Computed values

| compound | space group | theory | remark | bulk over shear modulus | longitudinal sound speed [km/s] | transverse sound speed [km/s] | mean sound speed [km/s] | Debye temperature [K] | minimum lattice thermal conductivity [W/(m K)] |
|---|---|---|---|---|---|---|---|---|---|
| Zr3TaCo8 | R3m, #160 | r2SCAN | metallic, and in good metals electrons carry most of the heat | 2.33 | 5.51 | 2.88 | 3.22 | 401 | 1.1 |
| Cu7ZnAl4 | P-1 | r2SCAN | metallic, and in good metals electrons carry most of the heat | 2.97 | 5.43 | 2.62 | 2.94 | 376 | 1.1 |
| Pt6InGa | P4/mmm | r2SCAN | metallic, and in good metals electrons carry most of the heat | 3.23 | 4.23 | 1.98 | 2.23 | 266 | 0.73 |
| Mn3Co2RuAs3 | Amm2, #38 | r2SCAN | metallic, and in good metals electrons carry most of the heat | 2.33 | 5.05 | 2.64 | 2.95 | 367 | 1.0 |
| CdZnSeS | P3m1, #156 | r2SCAN | - | 2.79 | 4.20 | 2.07 | 2.33 | 240 | 0.56 |
| MnCo4Ni4 | I4/mmm, #139 | r2SCAN | metallic, and in good metals electrons carry most of the heat | 2.20 | 6.02 | 3.20 | 3.58 | 480 | 1.4 |
| CuPtSe4 | P2/m, #10 | r2SCAN | metallic, and in good metals electrons carry most of the heat | 1.39 | 3.07 | 1.86 | 2.05 | 222 | 0.50 |
| Tl6SCl4 | P4/mnc | r2SCAN+rVV10 | - | 2.20 | 2.24 | 1.19 | 1.33 | 129 | 0.27 |
| ScTi2InN | P4/mmm | r2SCAN | metallic, and in good metals electrons carry most of the heat | 1.78 | 6.46 | 3.66 | 4.07 | 484 | 1.2 |
| Cu4MnCl6F | F-43m, #216 | r2SCAN+U | metallic, and in good metals electrons carry most of the heat | 5.14 | 4.10 | 1.61 | 1.83 | 193 | 0.51 |
| VO2Te | C2/m, #12 | r2SCAN+U+rVV10 | metallic, and in good metals electrons carry most of the heat | 2.29 | 4.18 | 2.20 | 2.46 | 290 | 0.75 |
| Bi7Ta3O18 | C2/m | r2SCAN | - | 1.60 | 4.08 | 2.38 | 2.64 | 322 | 0.82 |
| ScRuIn5 | P4/mmm | r2SCAN | metallic, and in good metals electrons carry most of the heat | 2.21 | 4.12 | 2.19 | 2.45 | 261 | 0.60 |
| CoRhIr6 | P4/mmm | r2SCAN | metallic, and in good metals electrons carry most of the heat | 1.64 | 5.56 | 3.23 | 3.58 | 444 | 1.2 |
| Rh5PtZn6 | Cmmm | r2SCAN | metallic, and in good metals electrons carry most of the heat | 2.35 | 5.20 | 2.71 | 3.03 | 380 | 1.0 |
| C14H38N4NiO10 | P-1, #2 | r2SCAN+rVV10 | - | 3.10 | 4.20 | 1.99 | 2.24 | 337 | 1.2 |